Sulfur substituting for oxygen complexed with an interstitial hydrogen atom (S_O–H_i) in baddeleyite-type HfO2 (on the O site with 3 Hf neighbours at a mean 2.08 Å, net spin 0 μB at charge +3 and 1 μB at charge +2) was studied in DFT (r2SCAN) (remark: it has rearranged away from the named sites; one charge is never the lowest (negative U)), where its mass-weighted displacement ΔQ between charge states +3 and +2 equals 4.15 amu^½ Å and its maximum atomic displacement between charge states +3 and +2 equals 0.48 Å.